DFT results

r²SCAN run on Ru (P63/mmc), Mg-C pair (Mg on Ru's site and interstitial C), 96-site supercell (remark: not checked against measurements; the interaction reaches far, so further shells and periodic images may matter; only an order of magnitude, with no vibrational entropy) finished: log₁₀ K_pair at 100 °C (dilute-limit equilibrium ratio of pair concentration to the product of isolated-solute concentrations, all per host atom) = 5.9, log₁₀ K_pair at 400 °C (dilute-limit equilibrium ratio of pair concentration to the product of isolated-solute concentrations, all per host atom) = 3.7